Computed values

Calculations on neutral oxygen in an interstitial position (O_{i}) in BaAg2F8 in I422, tetragonal (33-atom supercell, referenced to the pure elements) with SevenNet-0 (machine-learned potential) (remark: doubtful: it relaxed to a cell whose proportions differ from the given one's by over 8%) yield an energy of formation of 1.66 eV.